Simulation summary

r²SCAN+rVV10 run on BaMgTe2 [Pnma, No. 62] finished: me* along c = 0.41 m0, me*[010] = 0.42 m0, effective electron mass in the a direction = 0.51 m0
HSE06 run on FrNi(CO3)2 [R-3, No. 148] finished: largest magnitude of the magnetisation integrated over one Ni-centred atomic sphere = 1.58 Bohr magnetons
r²SCAN+U+rVV10 run on Ca2MnCl6 [Pnnm, No. 58] finished: electron density-of-states effective mass = 3.6 m0, effective density of states for electrons at T = 300 K = 1.7e+20 cm^-3, energy separation to the next conduction band of the same spin = 0.00 eV, separation between Ec↑ and Ec↓ = 0.42 eV, hole effective mass = 6.7 m0, hole DOS mass mdh = 8.9 m0
r²SCAN run on pyrochlore Ca2Ir2O7 finished: electron occupation of the 5d subshell per iridium atom = 6.4, band center ε_5d − EF of occupied Ir states = -4.21 eV, electron occupation of the 2p subshell per oxygen atom = 5.0, band center ε_2p − EF of occupied O states = -3.56 eV
r²SCAN run on Pd6PtAg5 [Immm, No. 71] finished: reflectance at 450 nm = 54 %, reflectance at 550 nm = 60 %, reflectance at 633 nm = 63 %, reflectance at 650 nm = 64 %
r²SCAN run on Ce2P3N7 [C2/c] finished: electron occupation of the 5d subshell per cerium atom = 1.3, normalized first moment of the occupied Ce 5d projected density of states about the VBM = -4.85 eV, electron occupation of the 4f subshell per cerium atom = 1.2, normalized first moment of the occupied Ce 4f projected density of states about the VBM = -0.47 eV, electron occupation of the 3p subshell per phosphorus atom = 1.3, normalized first moment of the occupied P 3p projected density of states about the VBM = -8.07 eV
r²SCAN run on BaIr2GeAs [I4mm, No. 107] finished: real part of the dielectric constant at a wavelength of 633 nm = 4.6, imaginary relative permittivity (2nk) at 633 nm = 18
r²SCAN+rVV10 run on Ge2OBr2 [C2/m, No. 12] finished: average electron effective mass = 0.70 m0
r²SCAN run on ordered W0.25Mo0.75Cr [Pmmm, No. 47] finished: local magnetic moment on W = -0.28 Bohr magnetons
r²SCAN run on BaAu8Zn4 [I4/mmm] (remark: elastically unstable) finished: elastic modulus c11 = 150 GPa, elastic modulus c12 = 93.0 GPa, elastic modulus c13 = 75.9 GPa, elastic modulus c33 = 156 GPa, elastic modulus c44 = -2.2 GPa, elastic modulus c66 = 19.3 GPa
r²SCAN+rVV10 run on C13H14N2O2 [P-1, No. 2] finished: electron density-of-states effective mass = 11 m0, effective density of states for electrons at T = 300 K = 9.6e+20 cm^-3, energy difference between the first and second conduction bands = 0.03 eV, hole effective mass = 7.5 m0, hole DOS mass mdh = 8.1 m0, effective density of states for holes at T = 300 K = 5.8e+20 cm^-3
r²SCAN+rVV10 run on BF3 [P2_1/c, No. 14] finished: electron density-of-states effective mass = 0.65 m0, effective density of states for electrons at T = 300 K = 1.3e+19 cm^-3, energy difference between the first and second conduction bands = 0.60 eV, hole effective mass = 15 m0, hole DOS mass mdh = 16 m0, effective density of states for holes at T = 300 K = 1.6e+21 cm^-3